Ca5F2N4Ta (Amm2) was studied in r2SCAN meta-GGA, where its number of electrons in occupied 5d states per Ta atom equals 2.9, its centre of gravity of the occupied Ta 5d states with respect to the top of the valence band equals -4.31 eV, its number of electrons in occupied 2p states per N atom equals 4.6, its centre of gravity of the occupied N 2p states with respect to the top of the valence band equals -3.35 eV, its number of electrons in occupied 2p states per F atom equals 5.8 and its centre of gravity of the occupied F 2p states with respect to the top of the valence band equals -7.92 eV.
Within r2SCAN meta-GGA, Co3Pt5 (Cmmm) is found to have a number of electrons in occupied 3d states per Co atom of 7.6, an occupied Co 3d band center relative to the Fermi level of -2.73 eV, a number of electrons in occupied 5d states per Pt atom of 9.0 and an occupied Pt 5d band center relative to the Fermi level of -3.63 eV.
Within r2SCAN meta-GGA, C6Cs2LiMnN6 (C2/m) is found to have a number of electrons in occupied 5p states per Cs atom of 6.0, a centre of gravity of the occupied Cs 5p states with respect to the top of the valence band of -8.06 eV, a number of electrons in occupied 3d states per Mn atom of 5.5, a centre of gravity of the occupied Mn 3d states with respect to the top of the valence band of -3.18 eV, a number of electrons in occupied 2p states per C atom of 2.6 and a centre of gravity of the occupied C 2p states with respect to the top of the valence band of -4.27 eV.
Ce2P4Rh3Ru (P-4m2) was studied in r2SCAN meta-GGA, where its number of electrons in occupied 4d states per Rh atom equals 8.2, its occupied Rh 4d band center relative to the Fermi level equals -3.59 eV, its number of electrons in occupied 3p states per P atom equals 3.4 and its occupied P 3p band center relative to the Fermi level equals -4.67 eV.
Within r2SCAN meta-GGA, Na6O8Os (P-1) is found to have a number of electrons in occupied 5d states per Os atom of 4.7, a centre of gravity of the occupied Os 5d states with respect to the top of the valence band of -6.71 eV, a number of electrons in occupied 2p states per O atom of 4.9 and a centre of gravity of the occupied O 2p states with respect to the top of the valence band of -3.26 eV.
AmCeIn6 (P4/mmm) was studied in r2SCAN meta-GGA, where its number of electrons in occupied 5f states per Am atom equals 6.7, its occupied Am 5f band center relative to the Fermi level equals -0.81 eV, its number of electrons in occupied 5s states per In atom equals 1.1, its occupied In 5s band center relative to the Fermi level equals -5.23 eV, its number of electrons in occupied 5p states per In atom equals 1.8 and its occupied In 5p band center relative to the Fermi level equals -2.65 eV.
CuF8HgLi2 (C2/m) was studied in r2SCAN meta-GGA, where its number of electrons in occupied 3d states per Cu atom equals 8.8, its centre of gravity of the occupied Cu 3d states with respect to the top of the valence band equals -2.95 eV, its number of electrons in occupied 5d states per Hg atom equals 9.5, its centre of gravity of the occupied Hg 5d states with respect to the top of the valence band equals -5.27 eV, its number of electrons in occupied 2p states per F atom equals 5.6 and its centre of gravity of the occupied F 2p states with respect to the top of the valence band equals -2.79 eV.
Rb3Ce3USe8 (R-3m) was studied in r²SCAN+rVV10, where its number of electrons in occupied 5f states per U atom equals 2.8, its centre of gravity of the occupied U 5f states with respect to the top of the valence band equals -1.16 eV, its number of electrons in occupied 4p states per Se atom equals 4.7 and its centre of gravity of the occupied Se 4p states with respect to the top of the valence band equals -2.67 eV.
Ba6Au2I3Br (C2/m) was studied in r²SCAN+rVV10, where its number of electrons in occupied 4p states per Br atom equals 5.8 and its centre of gravity of the occupied Br 4p states with respect to the top of the valence band equals -5.78 eV.
NiPd8Cu2 (C2/m) was studied in r2SCAN meta-GGA, where its number of electrons in occupied 3d states per Ni atom equals 8.6, its occupied Ni 3d band center relative to the Fermi level equals -2.41 eV, its number of electrons in occupied 4d states per Pd atom equals 9.3, its occupied Pd 4d band center relative to the Fermi level equals -2.65 eV, its number of electrons in occupied 3d states per Cu atom equals 9.8 and its occupied Cu 3d band center relative to the Fermi level equals -2.07 eV.
Within r2SCAN meta-GGA, SrBiTeO6 (P-31c) is found to have a number of electrons in occupied 5p states per Te atom of 1.2, a centre of gravity of the occupied Te 5p states with respect to the top of the valence band of -6.17 eV, a number of electrons in occupied 2p states per O atom of 5.0 and a centre of gravity of the occupied O 2p states with respect to the top of the valence band of -3.29 eV.
Within r2SCAN meta-GGA, NiAs2O (C2/m) is found to have a number of electrons in occupied 3d states per Ni atom of 8.3, an occupied Ni 3d band center relative to the Fermi level of -2.75 eV, a number of electrons in occupied 4s states per As atom of 1.7, an occupied As 4s band center relative to the Fermi level of -11.22 eV, a number of electrons in occupied 4p states per As atom of 3.1 and an occupied As 4p band center relative to the Fermi level of -3.72 eV.
CoPt3 (Imm2) was studied in r2SCAN meta-GGA, where its number of electrons in occupied 3d states per Co atom equals 7.6, its occupied Co 3d band center relative to the Fermi level equals -2.89 eV, its number of electrons in occupied 5d states per Pt atom equals 9.0 and its occupied Pt 5d band center relative to the Fermi level equals -3.60 eV.
Within r2SCAN meta-GGA, AsGe2Sr5 (I4/mcm) is found to have a number of electrons in occupied 4p states per As atom of 4.9 and a centre of gravity of the occupied As 4p states with respect to the top of the valence band of -2.13 eV.
Within r²SCAN+rVV10, Au2Na2Te4U (C2/m) is found to have a number of electrons in occupied 5d states per Au atom of 9.8, a centre of gravity of the occupied Au 5d states with respect to the top of the valence band of -4.44 eV, a number of electrons in occupied 6d states per U atom of 2.6, a number of electrons in occupied 5f states per U atom of 3.0, a centre of gravity of the occupied U 5f states with respect to the top of the valence band of -0.94 eV and a number of electrons in occupied 5s states per Te atom of 1.8.
CeLiN4Zr2 (Cmcm) was studied in r2SCAN meta-GGA, where its number of electrons in occupied 5d states per Ce atom equals 1.5, its occupied Ce 5d band center relative to the Fermi level equals -3.77 eV, its number of electrons in occupied 4f states per Ce atom equals 1.1, its occupied Ce 4f band center relative to the Fermi level equals -0.88 eV, its number of electrons in occupied 4d states per Zr atom equals 2.1 and its occupied Zr 4d band center relative to the Fermi level equals -4.06 eV.